crystal & case & theory & remark & result \\
\hline
Co diffusion along the Σ13 (431)[-111] symmetric tilt grain boundary in fcc Cu & - & DFT (PBEsol) & the same calculation in r2SCAN missed its lab check & activation energy Q for diffusion parallel to [$\bar{1}$11], incl. any defect formation 1.51 eV; activation energy Q for diffusion parallel to [2$\bar{5}$7], incl. any defect formation 1.51 eV \\
S diffusion along the bcc Mo Σ5[001](310) STGB & - & RPBE & the same calculation in r2SCAN missed its lab check & activation energy Q for diffusion parallel to [001], incl. any defect formation 1.17 eV; activation energy Q for diffusion parallel to [1$\bar{3}$0], incl. any defect formation 1.17 eV; activation energy difference relative to bulk diffusion, along the easiest direction -1.58 eV; ΔQ + E$_{seg}$ for the direction of lowest activation energy, with ΔQ = Q$_{gb}$ − Q$_{bulk}$ -3.58 eV \\
F diffusion along the coincidence interface of Rh(111) with Ti-terminated TiN(111) & matched at 16:13 surface cells, rotated by 13.9°, TiN strained by -0.4% and -0.4% & r2SCAN meta-GGA & this method missed its lab check; an idealized interface & activation energy Q for diffusion parallel to [$\bar{1}$01], incl. any defect formation 1.90 eV; activation energy Q for diffusion parallel to [1$\bar{2}$1], incl. any defect formation 1.90 eV; activation energy difference relative to bulk diffusion, along the easiest direction -0.56 eV; ΔQ + E$_{seg}$ for the direction of lowest activation energy, with ΔQ = Q$_{gb}$ − Q$_{bulk}$ -2.84 eV \\
diffusive transport of hydrogen along the Σ3[1$\bar{1}$0](111) symmetric tilt GB in tungsten (bcc) & - & r2SCAN meta-GGA & this method missed its lab check & activation energy Q for diffusion parallel to [1$\bar{1}$0], incl. any defect formation 0.68 eV; activation energy Q for diffusion parallel to [11$\bar{2}$], incl. any defect formation 0.68 eV; activation energy difference relative to bulk diffusion, along the easiest direction 0.46 eV; ΔQ + E$_{seg}$ for the direction of lowest activation energy, with ΔQ = Q$_{gb}$ − Q$_{bulk}$ -0.71 eV \\
C diffusion along the coincidence interface of Ru(0001) with Si-terminated 3C-SiC(111) & 4:3 supercell match, relative rotation 30°, with the strain (1.4% and 1.4%) applied to SiC & DFT (PBEsol) & the same calculation in r2SCAN missed its lab check; an idealized interface & activation energy Q for diffusion parallel to [2$\bar{1}$$\bar{1}$0], incl. any defect formation 1.46 eV; activation energy Q for diffusion parallel to [01$\bar{1}$0], incl. any defect formation 1.46 eV; activation energy difference relative to bulk diffusion, along the easiest direction -0.12 eV; ΔQ + E$_{seg}$ for the direction of lowest activation energy, with ΔQ = Q$_{gb}$ − Q$_{bulk}$ -0.73 eV \\
bulk diffusion of Y in Rh & - & r2SCAN meta-GGA & this method missed its lab check & activation enthalpy of diffusion, including any defect formation enthalpy 3.13 eV \\